Computed values

Q: What does PBEsol on r²SCAN geometries give for the recoil ejection of SiCl from the surface of Si(111) with singly terminated top-layer atoms (0.9 per nm² carrying Cl instead of H, any others keeping H) (whole SiCl group kicked along the outward surface normal, 3 Si–Si bonds to the surface, group's Si atom 2.09 Å below the topmost atom, 1.15 nm² cell, 0 K) (remark: the same calculation in r2SCAN missed its lab check on differences between elements' cohesive energies)?
A: The rigid separation energy of neutral SiCl from the surface (no atoms relaxed) is 6.13 eV.

Q: What does rev-vdW-DF2 on r²SCAN+rVV10 geometries give for the reaction Si-O + HF → Si-F + H-O of one molecule with one Si-O bond in p-OSG (SiCOH) with 2 CH3 per 3 Si (cell composition Si27C18O45H54) (attack on Si bonded to 3 O and 1 C, cleaving one typical 1.63 Å bond to O that bridges 2 Si at 133°) (remark: the same calculation in r2SCAN+rVV10 missed its lab check on reaction energies; the glass is a bond-switching model)?
A: The reaction energy relative to the gas-phase molecule and the pristine glass (negative = exothermic) is -0.26 eV.

Task: estimate the r²SCAN with spin–orbit coupling result for LaZnGa (P6_3/mmc, #194) (crystal structure from r2SCAN).
Answer: Fermi velocity averaged over the Fermi surface 5.04 ×10⁵ m/s

Task: estimate the r2SCAN result for S substituting for Si at the coincidence interface of C54 TiSi2(001) with Ta-terminated WC-type TaN(0001) (one solute atom in 1.38 nm², cells matched 7:19 at the surfaces, in-plane twist 4.2°, TaN strains -1.2% and -1.8%, abc setting ordered shortest to longest) (remark: this method missed its lab check; an idealized interface, with no sites tried inside the TaN; the host has moments that may be an artifact; the conductor would break within itself first).
Answer: effect of solute on work of separation, per solute atom, Rice-Wang (positive = cohesion-enhancing, negative = embrittling), TiSi2-side fracture surface carrying the solute -0.45 eV and W_sep(segregated) − W_sep(clean) per unit area, solute on the TiSi2 fracture surface -0.05 J/m^2

Q: What does rev-vdW-DF2 give for CHNC/IrSi(011), Si-terminated, axes b < a < c (remark: this method missed its lab check)?
A: The ΔEf (vs. CH4(g), NH3(g), H2(g)) is 3.77 eV.

Q: What does HSE06 (relaxed in HSE06) give for a substitutional nitrogen impurity (N_O) in amorphous In-Ga-Zn-O of composition In:Ga:Zn = 5:1:6 (O site initially coordinated by four Zn (1.91, 1.93, 1.94, 1.98 Å), Fermi level at the CBM, chemical potentials from ½N2 and ½O2) (remark: a learned potential made the glass; not checked against measurements, and a related check on crystals missed; one site in one model)?
A: The E_form, charge state +1 is 6.19 eV, the E_form, charge state 0 is 5.01 eV and the E_form, charge state -1 is 4.18 eV.

Task: estimate the r²SCAN with HSE06 band edges result for the C_O defect in red copper oxide (Pn-3m, #224) (μ_C = 0 eV and μ_O = 0 eV, referenced to the elements) (remark: not checked against measurements).
Answer: formation energy E_f of the defect with charge +2 for a Fermi level at the top of the valence band 3.88 eV, formation energy E_f of the defect with charge +1 for a Fermi level at the top of the valence band 4.26 eV, formation energy E_f of the defect with charge 0 for a Fermi level at the top of the valence band 4.79 eV, formation energy E_f of the defect with charge -1 for a Fermi level at the top of the valence band 6.05 eV, formation energy E_f of the defect with charge -2 for a Fermi level at the top of the valence band 7.99 eV and E_form (EF at midgap) 4.79 eV

Task: estimate the r2SCAN result for the S_O defect in monoclinic hafnium(IV) oxide (P2_1/c, #14) (O site in a shell of 3 Hf, mean radius 2.08 Å, charge states +6 and +5 with net moments of 0 μB and 1 μB respectively, the +6 state being metastable) (remark: it has rearranged away from the named sites; the same atoms are lower as another defect; one charge is never the lowest (negative U); an unsure charge correction; such values missed their lab check).
Answer: reorganisation energy λ for q = +5, starting at the q = +6 equilibrium geometry 2.71 eV

Q: What does r²SCAN+rVV10 give for interstitial H at the coincidence interface of Si-terminated CoSi2(111) with two sheets of graphene (one solute per 1.10 nm² of interface, 3:7 surface-cell match, rotation angle 10.9°, graphene under 0.1% and 0.1% in-plane strain) (remark: not checked against measurements; an idealized interface, with no sites tried inside the graphene)?
A: The free-surface segregation energy from an interstitial site in bulk CoSi2 (negative if bound) (solute on the graphene fracture surface) is 0.61 eV.

Q: What does HSE06 on r²SCAN geometries give for a Zn atom (with a share of the trapped electrons; neighbours O at 1.89, 1.92 and 2.05 Å; nearest metal Zn at 2.77 Å; 2.34 Å from the defect) at interstitial H (charge -1; as a hydroxyl; nearest metals Zn at 2.3 Å, Zn at 2.3 Å, In at 2.5 Å, Zn at 2.6 Å and Zn at 2.6 Å) in amorphous In-Zn oxide (In:Zn = 1:5) (remark: such values missed their lab check; a learned potential made the glass; it may ionize in a larger cell; metals trap two of the electrons, and in HSE06 such forms are almost never as stable as charge +1; includes a lasting rearrangement of the glass)?
A: The ⁶⁷Zn quadrupole coupling constant (C_Q) is -28.0 MHz and the electric field gradient asymmetry parameter is 0.50.

Q: What does rev-vdW-DF2 give for AlH3(N(CH3)3) adsorbed on Ir(111) precovered with 11.6 F per nm² (periodic surface cell of 1.03 square nanometres) (remark: it may split as it lands)?
A: The smallest bond length between Al of the adsorbate and Ir of the surface is 2.47 Å, the smallest bond length between H of the adsorbate and Ir of the surface is 1.64 Å, the intra-adsorbate Al–N bond length is 1.92 Å, the intra-adsorbate C–N bond length is 1.50 Å and the intra-adsorbate Al–H bond length is 1.92 Å.

Task: estimate the r²SCAN+rVV10 result for C2H4 on an initially clean (110) surface of InP (not dissociated, surface concentration 0.68E14 cm-2).
Answer: E_def(surface) 0.06 eV, adsorbate distortion energy 0.01 eV, interaction energy between the deformed adsorbate and the deformed surface -0.67 eV, ΔEc,nl on adsorption (nonlocal dispersion term) -0.18 eV, zero-point vibrational energy difference upon adsorption 0.05 eV and top harmonic vibrational wavenumber of the adsorbate 3205 cm-1